Computed values

formula, symmetry, case, theory, remark, surface energy γ [J m-2]
(001) MgZnSi2O6 surface, "C2/c, monoclinic", 5.0 Å slab, N12, doubtful: it includes the strain energy of another functional's geometry, 1.20
EuC2, I4/mmm, "(100) surface, 5.7 Å film", GGA-PBEsol, -, 1.20
Ba2MgBi2, Cmc21, "(100) surface, 5.0 Å film", r2SCAN meta-GGA, -, 0.54
(11-20) CaPtGa surface, "P-6m2, hexagonal", 4.3 Å slab, r2SCAN meta-GGA, -, 0.97